First-principles data

At the r²SCAN level, ZrCo2Cu in P4/mmm, No. 123 shows a 450 nm reflectance of 60 %, a 550 nm reflectance of 63 %, a 633 nm reflectance of 61 % and a 650 nm reflectance of 61 %.

At the r²SCAN level, NiPd6Pt2 in C2/m, No. 12 shows an electronic density of states at the Fermi level N(EF) of 1.07 per eV per atom.